DFT results

CdCuZn2Se4 (#121)
functional: PBEsol
DOS within ~0.2 eV of EF: 0.557 states/eV per atom